First-principles data

Within DFT-PBE, B1 caesium iodide (-1.5% equibiaxial strain in (001)) is found to have an energy relative to the unstrained cell of 2.014 meV/atom and a mean in-plane stress, positive in tension of -0.361 GPa.